First-principles data

m-O2Zr, aluminum–gallium defect pair (Al_Zr–Ga_Zr), charge -1, spin 1/2, about C1 symmetry, nucleus: Ga with 4 O at 1.91 to 1.93 Å, part of the defect, 2.69 Å from the atom with the most spin / HSE (remark: this charge is never the stable one; the isotropic part lacks core polarization) / gallium-69 hyperfine parameter along the principal axis of weakest coupling: -32.1 MHz / intermediate-magnitude principal value of the ⁶⁹Ga hyperfine tensor: -32.5 MHz / gallium-69 hyperfine parameter along the principal axis of strongest coupling: -33.9 MHz